compound & symmetry & method & bulk modulus [GPa] \\
\hline
Mo$_{3}$Na$_{2}$Te$_{4}$ & P-1, #2 & r2SCAN+rVV10 & 30 \\
TaS & P-6m2 & GGA-PBEsol & 217 \\